First-principles data

tetragonal Ca4PAsO (I4mm) by DFT (PBEsol) → ε(0) 26.9
trigonal Zr3S2Se3Te (P3m1) by DFT-LDA → enthalpy of formation -1.46 eV/atom
RuPdSi2 (Pmc21) by DFT (PBEsol) → electronic DOS in a window of about ±0.2 eV centered on the Fermi energy 0.177 states/eV per atom, G_VRH 107.2 GPa, polycrystalline Young's modulus (Hill) 273.7 GPa, Hill-averaged Poisson ratio 0.277, v_L (polycrystal) 6.620 km/s, aggregate shear-wave velocity V_S 3.675 km/s
hexagonal ZnCuAs (P63mc), (11-20)-plane biaxial strain: +2.4%, cell clamped out of plane by DFT-LDA → electronic DOS in a window of about ±0.2 eV centered on the Fermi energy 0.125 states/eV per atom, ΔE vs. the undeformed cell 10.64 meV per atom, average in-plane stress (tensile positive) 3.870 GPa
AuInSn (P42/mmc) by HISS → calculated E_g 0.00 eV
orthorhombic Ni2Al3 (Immm), -2% (100) biaxial strain by PET-MAD-S 1.6 (machine-learned potential) → ΔE vs. the undeformed cell 7.379 meV per atom, average in-plane stress (tensile positive) -4.620 GPa
KClF2 (C2/m) by DFT (PBEsol) → mean distance d_avg of the 6 nearest atoms from the K site 2.681 Å
Sr3Ga2SnPb (Imm2), on the lattice of Sr3Ga2SnGe by HSE06 hybrid DFT → calculated E_g 0.00 eV